Simulation summary

orthorhombic Ti-Ta-Co-Al compound Ti2TaCo8Al (space group Pmm2), Zr_Ti center (next to 2 Al, 12 Co and 2 Ti), 1/4 substitution
functional: MACE-MPA-0 (machine-learned potential)
substitutional energy: -0.09 eV

hexagonal molybdenum phosphide (Mo2P3) (space group P-6m2), As_P center (6-fold site), 1/21 substitution
functional: MACE-MPA-0 (machine-learned potential)
substitutional energy: 0.83 eV

rhombohedral RhTe6Br3 (space group R-3c), I_Br center, 1/12 substitution
functional: HSE06+D3(BJ)
remark: doubtful: it includes the strain energy of another functional's geometry
substitutional energy: 0.20 eV

orthorhombic hafnium tantalum nitride (Hf3TaN4) (space group Pmm2), Zr_Hf center (site 2 of 3), 1/12 substitution
functional: r2SCAN+SOC
substitutional energy: -0.13 eV